Simulation summary

Si–Si bond rupture in aqueous medium with HF as the etching species (silicon represented by the cluster Si(SiH3)(OH)2–SiH3), associative pathway, 6 additional explicit waters, etchant concentration 1 mol/L / r2SCAN-D4/SMD//B3LYP-D4 (remark: this method missed its lab check) / G(reactant complex) − G(separated reactants) at 25 °C 8.9 kJ/mol / free energy of the Si–F bond-forming transition state TS1 relative to the isolated reactants at 25 °C 48.4 kJ/mol / Gibbs energy change from the separated reactants to the first intermediate (adduct) at 25 °C 38.7 kJ/mol / G(INT2) − G(separated reactants) at 25 °C (bond broken, new group on the center) 38.6 kJ/mol / Gibbs free energy of the product complex relative to the separated reactants at 25 °C -105.9 kJ/mol
gaseous Co(CO)2(NO)(SMe2), name: dicarbonyl(dimethyl sulfide)(nitrosyl)cobalt / ωB97M-V//ωB97X-D3(BJ) (remark: spin-contaminated) / energy change of the cation on relaxation from the neutral geometry -0.58 eV / energy change of the anion on relaxation from the neutral geometry (anion consists of weakly bound fragments) -0.68 eV
gas-phase ligand exchange (hfac)Rh(CO)2 + HCOOH → Rh(HCOO)(CO)2 + hfacH, Hhfac: hexafluoroacetylacetone (enol), hfac: hexafluoroacetylacetonate / r2SCAN-D4//ωB97X-D3(BJ) (remark: the same calculation in ωB97M-V missed its lab check on activation energies; the saddle lies below the separated products; part of the path wasn't followed, so the barrier may be higher) / enthalpy of the singlet transition state relative to the separated reactants at 298 K 9.9 kJ/mol
gaseous GaEt2, name: diethylgallium / binary-encounter-Bethe (BEB) theory on G0W0 levels//ωB97X-D3(BJ) (remark: this method missed its lab check) / total electron ionization (EI) cross-section maximum 16.1 Å²
beta-Si3N4, titanium on the silicon site neighboring phosphorus on the silicon site, charge -2, spin 1/2, about C1 symmetry, nucleus: Si with 4 N at 1.68 to 1.75 Å, 3.1 Å from the atom with the most spin, the higher in isotropic coupling's size of 2 such / r2SCAN on HSE06 geometries / spin-up minus spin-down electron count in the atom's Voronoi cell 0.008 electrons
amorphous gallium zinc oxide with an atomic Ga:Zn ratio of 1:1, O atom (neighbours Ga at 1.88 Å (which has 4 O), Ga at 1.92 Å (4 O), Ga at 1.98 Å (4 O); 1.92 Å from the defect) at an O vacancy (charge +2; the missing O was bonded to 2 Ga and 2 Zn; nearest metals Ga at 1.8 Å, Ga at 2.4 Å, Zn at 2.5 Å, Zn at 2.8 Å and Zn at 2.8 Å), 1 eV broadening, energies calibrated against the measured ZnO peak / r2SCAN with a full core hole (remark: not checked against measurements; a learned potential made the glass; includes a lasting rearrangement of the glass) / O K-edge σ_abs at peak 1 of 3 1.21 Mb / O K-edge XAS intensity at the top of peak 2 of 3 (as a cross section) 1.11 Mb / σ_abs at the 3rd of 3 O K-edge peaks 0.66 Mb
amorphous InGaZnO_x (In/Ga/Zn molar ratio 5/1/3), O atom (bonded to 1 In and 3 Zn; 2.81 Å from the defect) at an O vacancy holding one H (charge -1; as H on metal; the missing O was bonded to 3 In and 1 Zn; nearest metals In at 2.0 Å, In at 2.0 Å, Zn at 2.3 Å, In at 2.5 Å and In at 3.7 Å) / r²SCAN (remark: such values missed their lab check; a learned potential made the glass; it may ionize in a larger cell; metals trap two of the electrons, and in HSE06 such forms are almost never as stable as charge +1) / C_Q (e²qQ/h) of ¹⁷O 2.66 MHz / ηQ 0.35
dissociation of adsorbed CH3CCH2 into adsorbed CH3CCH and H on Si/Ti-terminated C54 TiSi2(131) (a < b < c setting) / rev-vdW-DF2 (remark: this method missed its lab check) / reaction barrier measured from the adsorbed reactant 0.42 eV
α-cristobalite SiO2(101) surface with 4.9 single silanol groups per nm², C atom (in C3H8O3V; bonded to H, O and 2 C) of the adsorbed product of the step O-VO(OiPr)2* + H2O → O-VO(OH)(OiPr)* + iPrOH (earlier: VO(OiPr)3 binds at O-H and loses OiPr as iPrOH), surface coverage 0.61 nm⁻² / r2SCAN+rVV10 (remark: the product may have lower forms) / interatomic distance between bonded C and H atoms 1.10 angstrom / interatomic distance between bonded C and O atoms 1.45 angstrom / shortest C–C bond 1.51 angstrom / longest C–C bond 1.52 angstrom / Δz above the uppermost heavy atom of the adsorbate-free surface 2.6 angstrom
hydroxylated anatase TiO2(001) at a terminal OH coverage of 4.7 nm⁻², surface O atom (bonded to H and Ti, and to B of the adsorbate; donating an H bond to O; 0.1 Å below the adsorbate-free surface's top heavy atom) beside intact adsorbed BF3, surface coverage 0.78 nm⁻² / PBEsol ΔSCF on r2SCAN+rVV10 geometries (remark: its lab check passed, but had no case like this; the real surface's full reconstruction is left out) / O 1s core ionization energy (relative to the vacuum level of the surface with no adsorbate, calibrated using one experimental peak) 537.39 eV / EB(O 1s) − EB(substrate O 1s) 1.71 eV
COOH(ads) on Ir(211) at a preadsorbed hfac coverage of 1.6 nm⁻², 1.82 nm² cell, hfac: hexafluoroacetylacetonate / r2SCAN+rVV10//rev-vdW-DF2 (remark: the same calculation in rev-vdW-DF2 missed its lab check on clean surfaces) / formation energy taking H2O(g), CH4(g) and H2(g) as reference states 0.50 eV
wurtzite GaN [P6_3mc], antimony on the gallium site, net charge +2 e / r2SCAN + T-matrix (remark: not checked against measurements; the defect's scattering is probably a little low; a charged defect's resonance can depend on the cell's size) / minimum resonant phonon-scattering frequency, sharp or broad, from the phase shifts δ(ω) 4.2 THz
initially clean α-Al2O3(1-102) slab in which 1.6 oxygen atoms per nm² have each been exchanged for 2 Cl, reaction O(surface) + 2 HCl(g) → 2 Cl(surface) + H2O(g), 1.22 nm² slab cell / rev-vdW-DF2//r2SCAN+rVV10 (remark: not checked against measurements; a rebuilt layer, which a real surface needn't reach) / average reaction energy from zero to this coverage -1.20 eV / average ΔE of reaction over the coverage range from 0.8 per nm² to the present coverage -1.38 eV
SiH3Cl(a) → SiH2Cl(a) + H(a) on Si-terminated Mo3Si(110) predosed to a coverage of 17.7 F atoms/nm², slab cell with a surface area of 1.35 nm² / optB88-vdW//rev-vdW-DF2 (remark: the same calculation in rev-vdW-DF2 missed its lab check on clean surfaces' barriers; the surface itself rearranges; the layer rearranges into a higher form than its reference, and a lower one may exist) / reaction barrier measured from the adsorbed reactant 2.92 eV / reverse activation barrier from the separately adsorbed products 1.26 eV / transition-state level on the energy profile, with the gas-phase reactant as zero 2.54 eV
CH3NH adsorbed on Al/Cu-terminated η2-CuAl(001) (axes b < c < a) / r2SCAN+rVV10//rev-vdW-DF2 (remark: the same calculation in rev-vdW-DF2 missed its lab check) / formation energy taking CH4(g), NH3(g) and H2(g) as reference states -0.18 eV
amorphous indium gallium oxide with an atomic In:Ga ratio of 1:5, O atom (bonded to 3 Ga at 1.83 to 2.30 Å), no defects, quench #6 / LAK on r2SCAN geometries (remark: such values missed their lab check; a learned potential made the glass) / C_Q (e²qQ/h) of ¹⁷O 5.24 MHz
Mg substituting for Al at the (211) twin boundary of θ-CuAl2, solute coverage 1.36 atoms/nm² / LAK + Landauer transport (remark: the same calculation in r2SCAN missed its lab check on pure metals' clean boundaries; may include another fault beside the boundary; may not be converged) / change in specific resistance relative to the clean grain boundary 0.057 fΩ m² / area-specific resistance 1.01 fΩ m² / average probability of electron reflection 48.4 % / area-normalized Landauer conductance 0.4812 ×10¹⁵ S/m²
amorphous In-Ga oxide (In:Ga = 2:1), In atom (bonded to 5 O at 2.05 to 2.34 Å), defect-free, quenched sample 4 / r2SCAN with semicore states (remark: such values missed their lab check, which had only other elements; a learned potential made the glass) / indium-115 quadrupolar coupling C_Q -363 MHz
tetragonal PbTiO3, cadmium on the titanium site, at the chemical-potential limit giving the lowest formation energy, Δμ(Cd) = -1.42 eV, Δμ(Ti) = -8.05 eV (elemental references) / r2SCAN with HSE06 band edges (remark: not checked against measurements) / formation energy in the 0 charge state with the Fermi level at the valence band maximum 2.33 eV / formation energy in the -2 charge state with the Fermi level at the valence band maximum 2.94 eV / defect formation energy E^f for a mid-gap Fermi level -0.12 eV
transition state for O penetration into the Si-terminated ZrSi2(021) surface, axes c < a < b, the most weakly bound atom of an adsorbed layer of 4.9 O atoms/nm² (3 per cell), with the others left on the surface, between its most stable site up to 2.58 Å deep and that 2.58 to 5.16 Å deep / rev-vdW-DF2 / maximum displacement d_max of any host atom in response to all O in the supercell 0.75 angstrom / total host strain energy E_strain from all O atoms in the cell 2.01 eV
glassy ZrO2, reaction Zr-O + CH3OH → Zr-OCH3 + H-O of one molecule with one Zr-O bond, for cleavage of one 2.02 Å bond selected for a low transition-state energy, where the attacked Zr has 6 O neighbors and the departing O has 3 Zr neighbors, with angles of 130° and 132° to the bond at that O / transition-state theory on r2SCAN+rVV10 (remark: not checked against measurements; a learned potential made the glass; other bonds change too; the attacked bond doesn't fully break; no tunnelling or back reaction) / log10 of the frequency factor in s⁻¹ at 25 °C, zero-point term included 14.5 / log10 of the frequency factor in s⁻¹ at 400 °C, zero-point term included 13.6 / log10 of the frequency factor in s⁻¹ at 900 °C, zero-point term included 13.4
4H-SiC, chlorine on the carbon site neighboring beryllium on the silicon site, 4H polytype, charge 0, spin 1/2, on the hexagonal site of C and the quasi-cubic site of Si, about C1 symmetry, nucleus: C with 4 Si at 1.83 to 1.90 Å, 1.83 Å from the atom with the most spin, the higher in isotropic coupling's size of 2 such / PBEsol on HSE06 geometries / A_iso(¹³C) 23.6 MHz / b(¹³C) (where A∥ = a + 2b) 1.84 MHz / spin-up minus spin-down electron count in the atom's Voronoi cell 0.031 electrons
the reaction Si3H8* → SiH3SiH2SiH2* + H* on Si-terminated tetragonal MoSi2(112) precovered with 4.0 N(CH3)2 per nm², 1.24 nm² cell / r2SCAN+rVV10//rev-vdW-DF2 (remark: not checked against measurements) / ΔE_rxn (species adsorbed separately) -0.50 eV
antipolar o-Hf0.5Zr0.5O2 (201) film (Pbca, freestanding, 8 cation layers thick), indexed with a = 10.0 Å, b = 5.2 Å, c = 5.1 Å, alternating Hf/Zr layers, coverage of 3 H2O per 75 Å² surface cell on each side / r2SCAN on r2SCAN+rVV10 geometries (remark: not checked against measurements; sensitive to the arrangement of H) / abs(E_vac(top face) − E_vac(bottom face)) 0.35 eV
the transition state of the gas-phase protolysis Ta(CH3O)(CH3)3Cl + CH3OH → Ta(CH3O)2(CH3)3 + HCl, singlet path / ωB97X-D3(BJ) / breaking Ta–Cl bond length 3.13 angstrom / Mayer bond order of the breaking Ta–Cl bond 0.28 / breaking H–O bond length 1.23 angstrom / Mayer bond order of the breaking H–O bond 0.38 / incipient Ta–O bond distance 2.05 angstrom / Mayer bond order of the forming Ta-O bond 0.69
amorphous In-Zn oxide (In:Zn = 1:2), O atom (bonded to 1 In and 3 Zn; 3.22 Å from the defect) at an O vacancy holding one H (charge +1; as H on metal; the missing O was bonded to 4 Zn; nearest metals Zn at 1.8 Å, Zn at 1.8 Å, Zn at 2.0 Å, Zn at 2.4 Å and Zn at 3.1 Å) / r²SCAN (remark: not checked against measurements; a learned potential made the glass; without the cell's charged background, about 0.2 eV higher per unit of positive charge; with the core hole its sign may differ) / O 1s XPS binding energy shift (initial-state approximation) referenced to the mean of all O sites in the defect-free film -0.45 eV / O 1s BE shift (initial state only, same atom, defective minus pristine) 0.05 eV
SiO2 on Si(001) (model 3), regular Si-Si bond with added O (charge 0; 1.5 Å into the Si from the interface; nearest its centre are O at 0.4 Å, Si at 1.5 Å and Si at 1.5 Å) in a stack / PBEsol on HSE06 geometries (remark: atoms' shifts narrowly missed their lab check; one small model of the interface) / defect-induced ΔEB(Si 2p) (initial state, one atom 1.5 Å from the defect center, lower of 2 distinct values there) 0.43 eV / defect-induced initial-state Si 2p binding-energy shift for one atom 1.5 Å from the defect center (higher-valued of 2 site types at that distance) 0.57 eV / initial-state O 1s XPS shift produced by the defect at a single atomic site 2.3 Å from its center 0.11 eV / defect-induced ΔEB(O 1s) (initial state, one atom 2.4 Å from the defect center, lower of 2 distinct values there) -0.03 eV / defect-induced initial-state O 1s binding-energy shift for one atom 2.4 Å from the defect center (higher-valued of 2 site types at that distance) 0.07 eV / initial-state Si 2p XPS shift produced by the defect at a single atomic site 3.2 Å from its center -0.05 eV
diamond (C), substitutional cobalt, charge +1, atom: C with 4 C at 1.51 to 1.55 Å, 2.6 Å from the defect / r2SCAN ΔSCF (remark: such values missed their lab check; one k-point can split like atoms by about 0.3 eV) / C 1s BE shift vs. pristine crystal 0.82 eV / initial-state component of the carbon 1s XPS chemical shift, referenced to the defect-free host 0.90 eV / ΔEB(C 1s) due to final-state effects (vs. the pristine host) -0.08 eV
amorphous InGaZnO4 with 6.9×10¹⁴ OH/cm², reaction O-Zr(C5H5)(NMe2)2* + H2O → O-Zr(C5H5)(NMe2)(OH)* + HNMe2 (co-reactant's ligand exchange; following O-H* + ZrCp(NMe2)3 → O-Zr(C5H5)(NMe2)2* + HNMe2; the grafted Zr is bonded to two O of the surface), in-plane supercell area 1.16 nm² / r2SCAN+rVV10 (remark: one patch of a glass that a learned potential made) / change in zero-point energy on adsorption, before reaction 0.12 eV / change in the reaction energy on including ZPE, for separated reactants going to separated products 0.03 eV
amorphous indium zinc oxide with an atomic In:Zn ratio of 5:1, O atom (neighbours In at 2.15 Å (which has 5 O), In at 2.24 Å (6 O), In at 2.37 Å (4 O), In at 2.45 Å (6 O); 3.46 Å from the defect) at an O vacancy holding one H (charge -1; as H on metal; the missing O was bonded to 3 In; nearest metals In at 1.7 Å, In at 1.9 Å, In at 2.3 Å, Zn at 3.0 Å and In at 3.8 Å) / LAK ΔSCF on r2SCAN geometries (remark: not checked against measurements; a learned potential made the glass; it may ionize in a larger cell; metals trap two of the electrons, and in HSE06 such forms are almost never as stable as charge +1; without the cell's charged background, about 0.2 eV higher per unit of positive charge) / O 1s binding energy relative to the average for oxygen in the defect-free film -0.36 eV
amorphous In-Ga-Zn oxide (In:Ga:Zn = 1:3:6), Zn atom (bonded to 4 O; 3.31 Å from the defect) at interstitial H (charge -1; as H on metal; nearest metals Zn at 1.6 Å, Zn at 1.8 Å, Ga at 2.5 Å, Zn at 3.1 Å and Zn at 3.3 Å) / HSE06 on r2SCAN geometries (remark: such values missed their lab check; a learned potential made the glass; usually not the lowest form at this charge) / ⁶⁷Zn NQCC (C_Q) 18.8 MHz
amorphous InGaZnO_x (In/Ga/Zn molar ratio 3/2/1), O atom (bonded to 2 In and 1 Ga; 3.06 Å from the defect) at an O vacancy (charge 0; the missing O was bonded to 4 In; nearest metals In at 1.7 Å, In at 2.1 Å, In at 2.1 Å, In at 2.3 Å and Ga at 3.3 Å) / r²SCAN (remark: not checked against measurements; a learned potential made the glass; with the core hole its sign may differ) / O 1s XPS binding energy shift (initial-state approximation) referenced to the mean of all O sites in the defect-free film -0.49 eV / O 1s BE shift (initial state only, same atom, defective minus pristine) 0.06 eV